First-principles data

| formula | symmetry | system | method | calculated band gap [eV] |
|---|---|---|---|---|
| Zn₃Cd₂S₄Se | I-4m2 | - | N12 | 1.6 |
| SnCu₂Au₂ | P4/mbm | (100) facet, 10.4 Å slab | hybrid DFT (HSE06) | 0.0 |
| Fe7GaAl4 | P-3m1 | (10-10) surface, 3.5 Å film | hybrid DFT (HSE06) | 0.0 |
| SnZrO₄ | I-4m2 | (100) facet, 7.9 Å slab | HISS+SOC | 5.2 |
| Hf2NiCu3Ga2 | P3m1 | - | DFT (r2SCAN) | 0.0 |
| AgKRbAs | P2₁/m | - | DFT-PBEsol | 1.2 |
| Ag₂BrCl₃ | Pm | two-dimensional crystal, 3 layers thick | DFT (LDA) | 0.0 |
| Ti5Te | Cmmm | (100) surface, 8.1 Å film | MVS | 0.0 |